r²SCAN predicts that GeSiO4 (space group Cc) (same cell size and shape as SnSiO4) (remark: doubtful) has a reciprocal of the direction-averaged inverse hole effective mass of 3.198 mₑ.